DFT results

According to r2SCAN+U, PuOF₂ (#15) has a depth of the opposite-spin VBM below the overall VBM of 1.10 eV and an opposite-spin CBM relative to the overall CBM of 1.05 eV.
According to r2SCAN+U, BaMoOF₄ (#57) has a depth of the opposite-spin VBM below the overall VBM of 2.71 eV and an opposite-spin CBM relative to the overall CBM of 1.28 eV.
At the r2SCAN+U level, Cs₃Co₂F₉ (#15) shows a depth of the opposite-spin VBM below the overall VBM of 0.33 eV and an opposite-spin CBM relative to the overall CBM of 4.61 eV.
At the r²SCAN level, K2Na2Eu4Ta2O13 (C2/c) shows a depth of the opposite-spin VBM below the overall VBM of 0.86 eV and an opposite-spin CBM relative to the overall CBM of 3.49 eV.
At the r2SCAN+rVV10 level, RbNaNbCl₆ (#163) shows a depth of the opposite-spin VBM below the overall VBM of 2.59 eV and an opposite-spin CBM relative to the overall CBM of 0.44 eV.
According to r2SCAN+U, KPuF₆ (#163) has a depth of the opposite-spin VBM below the overall VBM of 1.04 eV and an opposite-spin CBM relative to the overall CBM of 0.35 eV.
At the r2SCAN+rVV10 level, C2H5ClCuO4 (P21/c) shows a depth of the opposite-spin VBM below the overall VBM of 0.11 eV and an opposite-spin CBM relative to the overall CBM of 3.28 eV.
At the r2SCAN+rVV10 level, U(BH₄)₄ (#63) shows a depth of the opposite-spin VBM below the overall VBM of 2.01 eV and an opposite-spin CBM relative to the overall CBM of 0.99 eV.
At the r²SCAN level, Eu2Zn(BO3)2 (C2/m) shows a depth of the opposite-spin VBM below the overall VBM of 4.21 eV and an opposite-spin CBM relative to the overall CBM of 0.11 eV.
According to r2SCAN+rVV10, Na₃EuBr₆ (#146) has a depth of the opposite-spin VBM below the overall VBM of 0.24 eV and an opposite-spin CBM relative to the overall CBM of 4.31 eV.
At the r2SCAN+U level, RbLiPuBr₅ (#15) shows a depth of the opposite-spin VBM below the overall VBM of 1.00 eV and an opposite-spin CBM relative to the overall CBM of 1.71 eV.
At the r2SCAN+U level, FeTi₂O₂(PO₄)₂ (#14) shows a depth of the opposite-spin VBM below the overall VBM of 1.10 eV and an opposite-spin CBM relative to the overall CBM of 0.01 eV.
According to r2SCAN+rVV10, CrPoBr (#156) has a depth of the opposite-spin VBM below the overall VBM of 0.83 eV and an opposite-spin CBM relative to the overall CBM of 1.29 eV.
According to r2SCAN+U, CsKWF₆ (#163) has a depth of the opposite-spin VBM below the overall VBM of 3.78 eV and an opposite-spin CBM relative to the overall CBM of 0.95 eV.
According to r2SCAN+U, Cs₃Mo₄O₄(PO₄)₃ (#1) has a depth of the opposite-spin VBM below the overall VBM of 0.31 eV and an opposite-spin CBM relative to the overall CBM of 1.16 eV.
According to r2SCAN+U, Rb2NaWF6 (Fm-3m) has a depth of the opposite-spin VBM below the overall VBM of 3.90 eV and an opposite-spin CBM relative to the overall CBM of 0.41 eV.